monoclinic zirconium(IV) oxide, N interstitial defect (Nᵢ), charge +2, spin 1/2, about C1 symmetry, nucleus: Zr with 7 O at 2.04 to 2.46 Å, 3.3 Å from the atom with the most spin
functional: HSE06
remark: the isotropic part is numerically unsure by about 3 MHz; the isotropic part lacks core polarization
principal ⁹¹Zr hyperfine value (smallest in size): -5.59 MHz
principal ⁹¹Zr hyperfine value (middle in size): -5.73 MHz
principal ⁹¹Zr hyperfine value (largest in size): -9.70 MHz

ordered Hf₀.₅Zr₀.₅O₂ (No. 7), O self-interstitial adjacent to the O self-interstitial (Oᵢ–Oᵢ), polar orthorhombic phase, Hf and Zr in alternate (001) planes, charge -1, spin 1/2, about C1 symmetry, nucleus: Zr with 9 O at 2.04 to 2.82 Å, 2.1 Å from the atom with the most spin
functional: HSE06
remark: this charge is never the stable one; the isotropic part is numerically unsure by about 3 MHz; the isotropic part lacks core polarization
principal ⁹¹Zr hyperfine value (smallest in size): 13.6 MHz
principal ⁹¹Zr hyperfine value (middle in size): 16.0 MHz
principal ⁹¹Zr hyperfine value (largest in size): 16.3 MHz